formula; symmetry; method; computed band gap [eV]
RuBiF6; R-3; DFT-HSE06; 2.65